Calculated properties

HSE06 ΔSCF on r²SCAN geometries predicts that P on Se's site in 2H-WSe2 (space group P63/mmc) (2H polytype, at the measured lattice, charge -1, atom: Se with 3 W at 2.52 Å, 3.3 Å from the defect) (remark: such values missed their lab check, which had only other elements) has a core-level Se 3d binding-energy shift (relative to the perfect crystal) of -0.45 eV.